Calculated properties

RhZr₃S (Cmcm) by r2SCAN -> elastic stiffness constant C44 64.7 GPa, elastic stiffness constant C55 64.6 GPa, elastic stiffness constant C66 76.6 GPa
CaAsN (P2₁/m) by r2SCAN -> elastic stiffness constant C46 1.2 GPa
WSe₆ICl₆ (P-1) by r2SCAN+U+rVV10 -> elastic stiffness constant C45 1.1 GPa, elastic stiffness constant C46 1.4 GPa, elastic stiffness constant C56 -1.1 GPa
Sc2Ni2Zn3 (C2/m) by r2SCAN -> elastic stiffness constant C11 155 GPa, elastic stiffness constant C12 81.4 GPa, elastic stiffness constant C13 73.6 GPa, elastic stiffness constant C22 172 GPa, elastic stiffness constant C23 99.5 GPa, elastic stiffness constant C33 167 GPa